Computed values

1. Hf$_{2}$VCN$_{2}$ (P3m1, no. 156): PET-MAD-S 1.6 (machine-learned potential) energy of formation -1.48 eV/atom
2. TaNb$_{3}$P$_{4}$ (C2, no. 5): PET-OMAD-S (machine-learned potential) energy of formation -1.08 eV/atom
3. AgNiSn2 (P-3m1): GGA-PBEsol energy of formation -0.16 eV/atom
4. CuIr$_{3}$ (Pm$\bar{3}$m, no. 221): GGA-PBEsol energy of formation 0.23 eV/atom
5. In2PSb (R3m): GGA-PBE energy of formation -0.14 eV/atom
6. ScGaAlN$_{3}$ (P3m1, no. 156): MACE-MPA-0 (machine-learned potential) energy of formation -1.04 eV/atom
7. TiMoN (P3m1, no. 156): GGA-PBE energy of formation -1.01 eV/atom
8. LaAg$_{3}$B$_{2}$ (P6/mmm, no. 191): PET-MAD-S 1.6 (machine-learned potential) energy of formation 0.40 eV/atom
9. Y$_{3}$PbS$_{4}$ (Pm$\bar{3}$m, no. 221): DFT-LDA energy of formation -1.77 eV/atom
10. WMoC (I-4m2): r2SCAN meta-GGA energy of formation -0.06 eV/atom
11. LaN$_{2}$ (Fm$\bar{3}$m, no. 225): DFT-LDA energy of formation 0.16 eV/atom
12. RuB2 (Fddd): GGA-PBEsol energy of formation -0.17 eV/atom
13. CSi3 (R3m): SCAN energy of formation 0.28 eV/atom
14. TiAg2Al (P4mm): PET-OMAD-S (machine-learned potential) energy of formation -0.17 eV/atom
15. VTiC (R3m, no. 160): GGA-PBEsol energy of formation -0.58 eV/atom
16. NbRuRhAl (P4mm, no. 99): r2SCAN+SOC (remark: doubtful: it includes the strain energy of another functional's geometry) energy of formation -0.68 eV/atom